Task: estimate the rev-vdW-DF2 result for the elementary step Si<sub>3</sub>H<sub>8</sub>* → SiH<sub>3</sub>SiHSiH<sub>3</sub>* + H* on the Co/Si-terminated CoSi(100) surface precovered by 1.3 iPr-amd nm⁻² (1.56 nm² cell, iPr-amd: N,N'-diisopropylacetamidinate).
Answer: d<sub>TS</sub>(Si-H), breaking bond 2.81 Å, imaginary frequency of the transition state (magnitude, rigid slab) 373 cm-1, q<sub>ads</sub>(TS), net Bader charge -0.32 e and ZPE correction to the forward barrier -0.06 eV

Q: What does rev-vdW-DF2 give for the reaction SiH4* + F* → SiH3* + HF* on Si/Ti-terminated C54-TiSi2(131) (axes a < b < c) (remark: a lower path, on which other bonds change too, may exist)?
A: The d<sub>TS</sub>(Si-H), breaking bond is 2.18 Å, the H–F distance in the transition state, forming bond is 1.03 Å, the imaginary frequency of the transition state (magnitude, rigid slab) is 188 cm-1, the q<sub>ads</sub>(TS), net Bader charge is -0.76 e and the ZPE correction to the forward barrier is -0.06 eV.

Q: What does rev-vdW-DF2 give for SiH<sub>3</sub>Cl* dissociating into SiH<sub>2</sub>Cl* and H* on Ru/Si-terminated RuSi (CsCl type) (110) precovered with 2.1 trimethylenemethane per square nanometre (0.97 nm² cell, tmm: trimethylenemethane)?
A: The d<sub>TS</sub>(Si-H), breaking bond is 3.29 Å, the imaginary frequency of the transition state (magnitude, rigid slab) is 494 cm-1, the q<sub>ads</sub>(TS), net Bader charge is -0.15 e and the ZPE correction to the forward barrier is -0.06 eV.

Q: What does rev-vdW-DF2 give for the elementary step Si<sub>2</sub>H<sub>6</sub>* → SiH<sub>3</sub>SiH<sub>2</sub>* + H* on the Si termination of tetragonal MoSi<sub>2</sub>(112) at 16.9 nm⁻² F precoverage (periodic surface cell of 1.24 square nanometres) (remark: the layer has a lower arrangement that the search missed; the surface itself rearranges; the layer rearranges into a higher form than its reference, and a lower one may exist; may include a further rebuilding of the surface)?
A: The d<sub>TS</sub>(Si-H), breaking bond is 1.95 Å, the imaginary frequency of the transition state (magnitude, rigid slab) is 746 cm-1, the q<sub>ads</sub>(TS), net Bader charge is -0.03 e and the ZPE correction to the forward barrier is -0.04 eV.